Simulation summary

1. Ca2FeH6 in Fm-3m: r2SCAN+rVV10 ρ 2.81 g/cc, energy relative to competing phases -158 meV/atom, cohesive energy of the solid 3.22 eV atom⁻¹
2. ordered Cd$_{0.5}$Zn$_{0.5}$GeAs$_2$ in I$\bar{4}$: DFT-HSE06 calculated bandgap 0.68 eV
3. MgAlO(PO$_4$) in P2$_1$/c: r2SCAN+rVV10 bulk modulus B$_0$ 91 GPa
4. Mn$_5$FeCo$_4$ in P4/mmm: DFT-r2SCAN bulk modulus B$_0$ 170 GPa
5. Re$_2$C(20$\bar{2}$1) in P6$_3$/mmc: DFT-r2SCAN surface energy per unit area 3.86 J m⁻²
6. ordered BeGeAs$_{0.5}$P$_{1.5}$ in C2: AFQMC on cohesion (with the RPA's size correction) AFQMC atomization energy per atom 3.91 eV atom⁻¹, relative correlation contribution to the cohesive energy 44 %
7. BaAgAs in P63/mmc: HSE06 with spin-orbit coupling difference between the direct and fundamental band gaps (HSE06+SOC) 0.00 eV, E$_g$(HSE06) − E$_g$(HSE06+SOC) 0.07 eV
8. Ba$_2$Ru$_3$O$_{10}$ in C2/m: DFT-r2SCAN net magnetic moment μ 0.00 μB/atom